PW91 gives trigonal Bi2Se (P-3m1, no. 164) (remark: doubtful) a density of states within about 0.4 eV of the Fermi energy of 0.434 states/eV per atom.
vdW-DF2 gives hollandite-type KIr4O8 (I4/m, no. 87) (remark: doubtful: the average over energy may be far from the value at the Fermi level itself, and can even change the other way) a density of states within about 0.4 eV of the Fermi energy of 0.545 states/eV per atom.